DFT results

layered hexagonal (held flat) GaN with Ca on 8.33% of the cation sites and Hf on 8.33% of the cation sites, stress-free, one quasi-random Ga40Ca4Hf4N48 cell by r2SCAN+rVV10 (remark: the same calculation in HSE06 missed its lab check) -> calculated bandgap (counting any defect levels) 1.62 eV
tetragonal (P42/nmc) HfO2 with In on 6.25% of the cation sites and compensating vacancies on 1.56% of the O sites, clamped to the polar phase's (111) plane at -2% biaxial strain, in its own lowest orientation, one quasi-random Hf30In2O63 cell by GGA-PBEsol (remark: not checked against measurements; the tetragonal cell is distorted, and is tetragonal only on average) -> calculated bandgap (counting any defect levels) 3.85 eV
AbA BaB AbA-stacked WS2/MoS2/WS2 heterotrilayer, site order bottom to top, uppercase = anion, coherently strained layers by rev-vdW-DF2 (remark: not checked against measurements) -> calculated bandgap 1.12 eV
wurtzite-type AlN with gadolinium substituted on 33.3% of the cation sites, (0001) film, +1% biaxial strain, one Al32Gd16N48 SQS by HSE06 on r2SCAN+rVV10 geometries (remark: this method missed its lab check; 4f levels left out) -> calculated bandgap (counting any defect levels) 3.60 eV
wurtzite Al0.75Sc0.25N with La on 16.7% of the cation sites, (0001) film at +3% biaxial strain, one quasi-random Al28Sc12La8N48 cell by r2SCAN+rVV10 (remark: the same calculation in HSE06 missed its lab check) -> calculated bandgap (counting any defect levels) 2.33 eV
layered hexagonal GaN alloyed with Sr and Sn (8.33% and 8.33% of the cation sublattice, respectively), flat layers imposed, cell and ions relaxed to zero stress, single Ga40Sr4Sn4N48 SQS cell by HSE06 on r2SCAN+rVV10 geometries (remark: this method missed its lab check) -> calculated bandgap (counting any defect levels) 1.91 eV
monoclinic (P21/c) HfO2 with Gd on 12.5% of the cation sites and compensating vacancies on 3.12% of the O sites, clamped to the polar phase's (111) plane at +2% biaxial strain, in its own lowest orientation, one quasi-random Hf28Gd4O62 cell by HSE06 on r2SCAN+rVV10 geometries (remark: not checked against measurements; 4f levels left out) -> calculated bandgap (counting any defect levels) 5.35 eV
skutterudite IrP3 by rev-vdW-DF2 (remark: on a k-mesh that can miss the band edges) -> calculated bandgap 0.15 eV
Si-doped, O-deficient polar orthorhombic Pca2_1 HfO2 with Si on 6.25% of cation sites and uncompensated vacancies on 3.12% of O sites, zero pressure, single Hf30Si2O62 SQS realization, uniform (no nucleation or domain walls) switching via Pbcm with through-plane O displacement past the cations by HSE06 on r2SCAN+rVV10 geometries -> calculated bandgap (at the transition state) 1.73 eV
Pca2₁ HfO2 with 6.25% Ti on the cation sites, (111) film, -3% biaxial strain, one Hf30Ti2O64 SQS by r2SCAN+rVV10 (remark: not checked against measurements) -> calculated bandgap (counting any defect levels) 3.46 eV
anatase TiO2:Sn (1 Sn_Ti per 8 f.u.), (101)-oriented film under +2% biaxial strain, space group Cm by HSE06 on r2SCAN+rVV10 geometries (remark: not checked against measurements) -> calculated bandgap 3.76 eV
wurtzite AlN with La on 8.33% of the cation sites, (0001) film at -3% biaxial strain, one quasi-random Al44La4N48 cell, lowest unconstrained path found for polarization reversal in 48 formula units by HSE06 on r2SCAN+rVV10 geometries -> calculated bandgap (at the transition state) 3.76 eV